Formula	Space group	Case	Theory	Mean outward shift of the defect site's first shell of neighbours [Å]	Largest shift of a host atom [Å]
orthorhombic ordered In0.25Ga0.75As0.5Sb0.5	Pmm2, #25	neutral antimony vacancy (next to 2 Ga and 2 In), 32 atoms per supercell	r²SCAN	-0.269	0.639
orthorhombic HMnOCl	Cmc2_1, #36	neutral manganese vacancy, 32 atoms per supercell	r²SCAN	0.342	0.637